crystal & space group & system & functional & result \\
\hline
Ca-Y-Zn compound CaY2Zn2 & - & (100) surface slab, thickness ≈ 12 Å, indices referred to the ordered cell & GGA-PBEsol & density of states within about 0.2 eV of the Fermi energy 1.112 states/eV per atom \\
HfO2 (hafnium oxide) & #60 & (010) face, 11.4-Å-thick slab & r2SCAN+D3(BJ) & valence band maximum below the vacuum level 7.3 eV \\